Computed values

According to r2SCAN+D3(BJ), NbWS4 [Cm] (-1.5% uniaxial strain along [010]) has a longest distance from S to its first shell of neighbours of 2.476 Å and a mean transverse strain of 0.269 %.
At the SevenNet-l3i5+D3(BJ) (machine-learned potential) level, ordered Zr$_{0.5}$Ti$_{0.5}$I$_{4}$ [C2] ((100) biaxial strain, ε = -0.5%) shows an energy relative to the unstrained cell of 0.192 meV/atom and a mean in-plane stress, positive in tension of -0.170 GPa.
According to GFN1-xTB (tight binding), GaAlAs2 [P3m1] (P3m1 order with 50% unlike pairs) has an energy relative to the P3m1 order with 17% unlike pairs of -16.35 meV/atom.
At the DFT-LDA level, CdPbPCl [P3m1] (remark: doubtful: it includes the strain energy of another functional's geometry) shows an energy of formation of -0.17 eV/atom.
According to DFT (PBE), ordered CuS$_{0.8}$Se$_{0.2}$ [R3m] has a density of states within about 0.2 eV of the Fermi level of 0.851 states/eV per atom.
At the HSE06@PBE level, In3GaSe3S [P3m1] (+1.6% biaxial strain in the (0001) plane, other dimensions held) shows a computed band gap of 0.76 eV.
At the GFN1-xTB (tight binding) level, Si2GeSn [P3m1] (-3% biaxial strain in the (0001) plane) shows a volume of 24.1 Å³/atom.
At the DFT (PBEsol) level, Pb$_{2}$HfTiO$_{6}$ [P4/mmm] (at the lattice parameters of Pb$_{2}$HfZrO$_{6}$) (remark: doubtful) shows a mean electron mass of 0.77 m_e.
According to DFT (r2SCAN), ordered AlP$_{0.5}$Sb$_{0.5}$ [R$\bar{3}$m] (remark: doubtful) has a mean Fermi velocity of 10.00 10⁵ m/s.
At the DFT (PBE) level, CuAu-type NaBi shows a density of states within about 0.2 eV of the Fermi level of 0.349 states/eV per atom and a mean Fermi velocity of 11.26 10⁵ m/s.
Measurements on HfO2 (PbCl2 type, Pnma) find a bulk modulus of 340 GPa. According to DFT (r2SCAN), fluorite HfO$_{2}$ has a bulk modulus of 278 GPa.
At the vdW-DF-cx level, Ge$_{2}$InTaO$_{6}$ [P4/mmm] shows a volume of 13.2 Å³/atom.
At the DFT (PBEsol) level, Pd4Au3Ag2In3 [P-3m1] shows a density of states within about 0.4 eV of the Fermi level of 0.333 states/eV per atom.
At the PBE+U level, NaBaV$_{2}$O$_{6}$ [P4/mmm] shows an energy of formation of -2.54 eV/atom.
According to PET-OMat-S (machine-learned potential), Ba2TiTaO6 [P4/mmm] has a shear modulus (Hill average) of 96.60 GPa, a Young's modulus (Hill average) of 240.7 GPa, an elastic constant C11 of 309.9 GPa, an elastic constant C12 of 95.97 GPa, an elastic constant C13 of 89.76 GPa and an elastic constant C33 of 257.4 GPa.
According to DFT (PBE), Sc$_{5}$V$_{2}$C$_{7}$ [Cmmm] has an energy of formation of -0.47 eV/atom.